Calculated properties

TiSn2S2Se4 (space group C2/m); DFT (LDA); volume per atom: 22 Å3/atom